Within r²SCAN+rVV10, Ba₃LaO₄ (C2/m) is found to have a formation energy from the elements of -2.94 eV per atom. The (112) surface of TiNb2B4 (Immm) was studied in r²SCAN, where its γ_surf equals 3.13 J m⁻². Within RPBE, a (101)-oriented surface of nickel digermanide (NiGe₂) (Cmce) (nonmagnetic calculation) is found to have an E_vac − EF of 4.44 eV. Within derived from HSE06, and from the study of self-trapping (r²SCAN+rVV10, with the carrier's self-interaction removed), with any spin-orbit correction, silicon pyrophosphate (SiP₂O₇) (P6₃/m) is found to have a calculated Eg (incl. any SOC shift) − STH level depth of 5.94 eV. A (301)-oriented surface of Ti₄NbIn₃ (P4/mmm) was studied in r²SCAN, where its γ_surf equals 1.75 J m⁻². Within r²SCAN, K3ErF6 (P21/c) is found to have a density of 3.63 g/cm^3 and an energy relative to competing phases of 18 meV/atom. Within HSE06, Y₆WO₁₂ (R3̄) is found to have an electron complexity factor (HSE06) of 1.1, a HSE06 electron effective mass along the lightest direction of 9.51 m₀, a HSE06 conduction-band effective mass in the heavy-mass direction of 23.53 m₀, a minimum same-k energy spacing from the lowest conduction band to the next near the conduction band minimum in HSE06 of 0.08 eV, an assured electron complexity factor (HSE06) of 1.1 and an assured conduction-band density of states effective mass at the HSE06 level of 11.22 m₀. Within r²SCAN+rVV10, SnB₂O₃F₂ (P31m) is found to have an atomic volume of 10.2 A^3/atom. A (110)-oriented surface of layered perovskite Sr₂MoO₄ (I4/mmm) was studied in PBEsol, where its E_vac − EF equals 2.84 eV. Within QSGW with the vertex, YAlSe₃ (Pm) is found to have a QP energy gap at the vertex-corrected QSGW level of 3.29 eV and a vertex-corrected QSGW direct band gap of 3.35 eV. Ag4Ir3Nb(SO4)8 (C2/m) was studied in r²SCANh (remark: the magnetic order is undecided), where its magnetic moment equals 0.04 Bohr magnetons per atom. Tl4Nb4O13 (R3m) was studied in r²SCAN, where its site magnetic moment (max.) equals 0.57 μ_B, its volume magnetization μ0M equals 0.08 T and its magnitude of the spin polarization at the Fermi level equals 11 %. lanthanum tungsten nitride (LaWN₃) (C2/c) was studied in r²SCAN, where its density equals 7.30 g/cm^3, its energy relative to competing phases equals 37 meV/atom and its crystal binding energy relative to isolated atoms equals 6.43 eV per atom. Li₂GeVO₅ (P4/nmm) was studied in r²SCAN+U (remark: the magnetic order is undecided), where its site magnetic moment (max.) equals 0.71 μ_B, its volume magnetization μ0M equals 0.00 T and its min(E_non-FM) − EFM equals 0.0 meV per magnetic atom. Within r²SCAN, Zn₃V₂TeO₁₀ (P2₁/c) is found to have a density of 4.48 g/cm^3, an energy relative to competing phases of -7 meV/atom and a crystal binding energy relative to isolated atoms of 4.74 eV per atom. As measured, Zn3V2TeO10 (monoclinic) has a density of 4.447 g/cm³ (from X-ray cell). Y₂Co₃Ge₅ (Ibam) was studied in r²SCAN, where its B0 equals 123 GPa.